Simulation summary

With r2SCAN+rVV10, we obtain for HgMoF6 (P63/mmc) a lowest photon energy hν with α ≥ 10 μm⁻¹ of 0.734 eV, a reflectivity at 589 nm of 3.246 %, a n at 589 nm of 1.440, an optical constant k at λ = 589 nm of 0.000, a n at 193 nm of 0.993 and an optical constant k at λ = 193 nm of 1.315.

With DFT-PBEsol, we obtain for tetragonal MgCu2GeSe4 (#82) a lowest photon energy hν with α ≥ 10 μm⁻¹ of 1.048 eV, a reflectivity at 589 nm of 26.04 %, a n at 589 nm of 2.706, an optical constant k at λ = 589 nm of 0.950, a n at 193 nm of 2.061 and an optical constant k at λ = 193 nm of 2.169.